Computed values

Calculations on the neutral silicon vacancy (next to 3 Ge, 2 Mo, 2 Si and 3 W) in MoW$_{2}$Ge$_{3}$Si$_{3}$ (space group No. 8) (supercell size: 27 atoms, reference: pure elements) with PET-OMAD-S (machine-learned potential) yield an E$_{form}$ of 2.00 eV.

With DFT (r2SCAN), we obtain for the (10-11) Ga$_{2}$InAu$_{4}$ surface (space group No. 166) (10.9 Å thick film) a N(E) within ~0.2 eV of E$_{F}$ of 0.334 states/eV per atom.

With DFT (PBEsol), we obtain for an iron dopant on a palladium site (site 3 of 4) in In$_{2}$NiPd$_{9}$ (space group No. 123) (site fraction 1/18) an energy of substitution of 0.83 eV.

Calculations on Pd$_{3}$Mg$_{2}$Sb (space group No. 164) with DFT (PBEsol) yield a volume per atom of 16.4 Å³ per atom.

With hybrid DFT (HSE06), we obtain for the (11-20) TlKO$_{2}$ surface (space group No. 166) (6.9 Å thick film) an E$_{vac}$ − E$_{CBM}$ of 2.59 eV.

With DFT (LDA), we obtain for the neutral actinium vacancy in Ac$_{2}$SH$_{4}$ (space group No. 166) (49-atom host supercell) (remark: doubtful: the moment doesn't fit the electron count, so bands are partly filled on this k-mesh) a cell spin magnetic moment of 0.549 μ_B and a highest spin magnetic moment among all atomic sites of 0.017 μ_B.

With HISS, we obtain for AgAsS (space group No. 62) a calculated minimum direct energy gap of 1.008 eV.

With hybrid DFT (HSE06), we obtain for AlPt$_{2}$Ti (space group No. 123) (remark: doubtful: it includes the strain energy of another functional's geometry) an enthalpy of formation of -1.09 eV atom⁻¹.

With DFT (r2SCAN), we obtain for FeSi-type AlPt an enthalpy of formation of -1.11 eV atom⁻¹. Experimentally, AlPt (P213) has a formation enthalpy of -47.95 kcal/mol (298 K).

With DFT (PBEsol), we obtain for the (110) AlIn$_{2}$As$_{3}$ surface (space group No. 20) (16.9 Å thick film) a mean NN distance of 2.550 angstrom, a distance between the top and bottom atomic planes of the slab of 15.53 angstrom and a minimum distance between any two atoms of 2.455 angstrom.

Calculations on a nitrogen dopant on a carbon site (next to 5 Nb and 1 Ti) in WNb$_{2}$TiC$_{2}$ (space group No. 6) (site fraction 1/8) with DFT (r2SCAN) yield an energy of substitution of -1.56 eV.

Calculations on a thin (010)-oriented layer of Ni$_{2}$Pt (approx. thickness 11 Å, Co instead of the outermost Ni) with DFT (PBEsol) yield a N(E) within ~0.2 eV of E$_{F}$ of 1.484 states/eV per atom, a spin polarisation near the Fermi level of -66.40 % and a highest spin magnetic moment among all atomic sites of 2.024 μ_B.

Calculations on a lead dopant on a magnesium site in Zn$_{3}$AuMg$_{2}$ (space group No. 166) (x_Pb = 25%) with hybrid DFT (HSE06) yield a N(E) within ~0.4 eV of E$_{F}$ of 0.265 states/eV per atom.

Calculations on the (101) surface of La2NiAl4Ge2 (space group I4/mmm) (16.6 Å film) with DFT (r2SCAN) yield a work function of 3.48 eV.

With rMS-RPBEl, we obtain for the neutral iodine vacancy (site 2 of 2) in ThOI$_{2}$ (space group No. 160) (28-atom host supercell) (remark: doubtful) a cell spin magnetic moment of 0.498 μ_B and a highest spin magnetic moment among all atomic sites of 0.061 μ_B.

With LDA (VWN), we obtain for A15 IrNb$_{3}$ a N(E) within ~0.4 eV of E$_{F}$ of 0.785 states/eV per atom.

With DFT (LDA), we obtain for Ba2Cu3O5 (space group Cmmm) a N(E) within ~0.2 eV of E$_{F}$ of 0.338 states/eV per atom.

Calculations on a sheet of BiSb5SeTe8 (space group Cm) (1 layer) with rVV10 yield a cleaving energy of 0.41 J/m^2.

Calculations on the neutral tantalum vacancy (next to 2 Mo, 2 Ta and 4 W) in Mo$_{2}$W$_{5}$Ta$_{5}$ (space group No. 12) (supercell size: 36 atoms, reference: pure elements) with r²SCAN+D3(BJ)-ATM yield an E$_{form}$ of 4.25 eV.

With DFT (PBEsol), we obtain for BiGaSn$_{5}$In (space group No. 123) a D$_{calc}$ of 7.926 g/cm3, a mean NN distance of 3.220 angstrom, a unit-cell parameter a of 4.878 angstrom, a unit-cell parameter c of 8.692 angstrom, an average bond length from In to its 12 closest atoms of 3.264 angstrom and an average bond length from Sn to its 12 closest atoms of 3.342 angstrom.

With PET-OMat-S (machine-learned potential), we obtain for the (110) GaCa$_{2}$Sr surface (space group No. 123) (5.3 Å thick film) a specific surface energy of 0.40 J/m^2.

With hybrid DFT (HSE06), we obtain for Sr substituting for Ca in CaLaPd5P2 (space group P4/mmm) (1 in 4) a N(E) within ~0.4 eV of E$_{F}$ of 0.171 states/eV per atom.

Calculations on the neutral polonium vacancy in CuBa$_{2}$PoO$_{6}$ (space group No. 225) (40-atom host supercell) with DFT (r2SCAN) yield an average nearest-neighbor outward relaxation at the defect site of 0.216 angstrom and a largest atomic shift in the host crystal of 0.216 angstrom.

Calculations on the (10-10) surface of Be3N2 (space group P63/mmc) (7.4 Å film) with SCAN+rVV10 yield an E$_{vac}$ − E$_{VBM}$ of 5.25 eV.